DFT results

Crystal	Space group	Theory	Result
orthorhombic HfSTe	No. 62	DFT-r2SCAN	bulk modulus K 102 GPa
trigonal Mg₂S₃Sb₂Sr₄	No. 164	r2SCAN+rVV10	enthalpy of formation -1.74 eV atom⁻¹